Simulation summary

Al on Ga's site with added H near the interface of amorphous SiO2 on amorphous InGaZnO4 (model 2) (6.4 Å into the amorphous InGaZnO4 from interface 1) was studied in r2SCAN (remark: one site in one model; not checked against measurements), where its E_b(H) at E_F = E_V of a-InGaZnO4 (vs. free H atom, E_b > 0 means bound) equals 4.96 eV, its binding energy with respect to atomic H (positive = exothermic binding) at E_F = E_V + E_g/2 of amorphous InGaZnO4 equals 4.21 eV and its binding energy E_b referenced to an isolated H atom, positive for a bound state, for the Fermi level at the conduction band minimum of amorphous InGaZnO4 equals 3.45 eV.